Simulation summary

| compound | symmetry | case | theory | remark | result |
|---|---|---|---|---|---|
| SSeW | P-6m2, No. 187 | -0.5% isotropic strain within the (0001) plane | rev-vdW-DF2 | - | reciprocal of the direction-averaged inverse hole effective mass 0.795 m_e; E_strain 0.850 meV atom⁻¹; average of the two in-plane principal stresses (tension taken as positive) -1.313 GPa |
| YbH4As2 | I41/amd | - | GGA-PBEsol | 4f levels left out | reciprocal of the direction-averaged inverse hole effective mass 0.499 m_e |
| BaP10Si7 | P1, No. 1 | (001) in-plane biaxial strain of +1.6%, no out-of-plane cell relaxation | r²SCAN | doubtful | reciprocal of the direction-averaged inverse hole effective mass 1.331 m_e |
| C6H12N2S4 | P-1 | - | HISS | doubtful | reciprocal of the direction-averaged inverse hole effective mass 2.134 m_e |
| FK3O4Se | I4/mcm, No. 140 | [100]–[001] shear strain: +2.25% | GGA-PBEsol | doubtful | reciprocal of the direction-averaged inverse hole effective mass 2.945 m_e |
| Al3GaBP5 | Cm | +2% uniaxial strain along [001] | GGA-PBEsol | - | reciprocal of the direction-averaged inverse hole effective mass 0.295 m_e; E_strain 2.531 meV atom⁻¹; applied uniaxial stress (σ > 0 for tension) 2.267 GPa |
| CdSe4Te2Zn5 | P31m, No. 157 | -0.8% isotropic strain within the (0001) plane | DFT-LDA | - | reciprocal of the direction-averaged inverse hole effective mass 0.216 m_e |
| C10H6Cl2N2S2 | P-1 | at 4 GPa | PBEsol+D3(BJ) | - | reciprocal of the direction-averaged inverse hole effective mass 4.040 m_e |
| GaO3Si | P-31m, No. 162 | [1-100]–[0001] shear strain: +0.75% | HLE17 | - | reciprocal of the direction-averaged inverse hole effective mass 0.662 m_e |
| Mg2YSbO6 | R3 | +2.4% shear strain between [0001] and [1-100] | GGA-PBEsol | doubtful | reciprocal of the direction-averaged inverse hole effective mass 3.599 m_e |
| H2Mn2O3 | P-3m1, No. 164 | - | sX-LDA | not the ground state; doubtful | reciprocal of the direction-averaged inverse hole effective mass 1.294 m_e |
| GeHfS8Zr2 | C222, No. 21 | - | GGA-PBEsol | - | reciprocal of the direction-averaged inverse hole effective mass 0.665 m_e |